Computed values

Task: estimate the PBE0-D3(BJ)//ωB97X-D3(BJ) result for gaseous ZrCp2 (name: bis(cyclopentadienyl)zirconium) (remark: the singlet is spin-contaminated, so the true gap is probably about twice this).
Answer: E(singlet) − E(triplet) 0.16 eV